## amorphous HfO2 with 6.7 OH per nm², reaction [C4H9O3P]H* + HfCl4 → [C4H9O3P]HfCl3* + HCl at a full inhibitor layer of butylphosphonic acid (bound by BuPO3H2 + OH* → PC4H10O3* + H2O; 3.3 per nm²), less one molecule per cell,, 1.19 nm² cell, gas at 10 Pa
transition-state theory on rev-vdW-DF2//r²SCAN+rVV10 results
remark: not checked against measurements; one patch of a glass that a learned potential made; the reference layer relaxed to a lower form; with estimated vibrations
log10 of the net rate per site in s⁻¹, ignoring competing reactions (150 °C): 2.6
log10 of the net rate per site in s⁻¹, ignoring competing reactions (250 °C): 3.9
log10 of the net rate per site in s⁻¹, ignoring competing reactions (350 °C): 3.7